Crystal  Space group  Functional  Remark  K/μ  Longitudinal sound velocity vL [km/s]  Transverse elastic wave velocity vt [km/s]  Average speed of sound [km/s]  Debye temperature [K]  Theoretical minimum κL [W/m-K]
Sr2Au2Ga  C2/c  r²SCAN  metallic, and in good metals electrons carry most of the heat  2.95  2.93  1.41  1.59  160  0.37
LaPd₂ScSn₂  P-3m1  r²SCAN  metallic, and in good metals electrons carry most of the heat  2.21  4.37  2.32  2.59  273  0.63
Ge₄La₂MnNi  Amm2  r²SCAN  metallic, and in good metals electrons carry most of the heat  2.15  4.46  2.39  2.67  291  0.69
O₈SrV₂Zr  C2/m  r²SCAN  -  1.79  5.19  2.94  3.27  391  0.99
Pb2CdUO6  P21/c  r²SCAN  -  1.86  3.38  1.89  2.11  252  0.64
AlCuGaV  Pmmm  r²SCAN  metallic, and in good metals electrons carry most of the heat  1.64  6.41  3.72  4.13  518  1.4
InLa₂NiO₆  P2₁/c  r2SCAN+U  -  2.37  5.68  2.95  3.30  419  1.2
Al₄Au₂CaSi  P4/nmm  r²SCAN  metallic, and in good metals electrons carry most of the heat  2.03  5.14  2.80  3.13  350  0.85
Ca₃S₈Sr₃Ti  R-3m  r2SCAN+rVV10  -  1.55  5.82  3.43  3.80  385  0.82
Co₂La₃Si₃  P2₁/m  r²SCAN  metallic, and in good metals electrons carry most of the heat  1.83  4.03  2.27  2.52  271  0.62
MnTiO4  I-4m2  r2SCAN+U  -  2.48  8.36  4.28  4.80  644  1.9
Cu₄Ge₄Tm₃  Immm  r²SCAN  metallic, and in good metals electrons carry most of the heat  1.46  4.78  2.86  3.16  367  0.89
AgMnSe₄Zn₂  I-42m  r²SCAN  metallic, and in good metals electrons carry most of the heat  3.80  3.86  1.70  1.92  199  0.49
C₂InMn₄Zn  P-6m2  r²SCAN  metallic, and in good metals electrons carry most of the heat  1.47  6.08  3.63  4.01  519  1.4
BaSb2S4  P21/c  r2SCAN+rVV10  -  1.90  3.53  1.96  2.19  218  0.47
C₂GaHf₄P  P-6m2  r²SCAN  metallic, and in good metals electrons carry most of the heat  1.42  5.38  3.25  3.59  427  1.1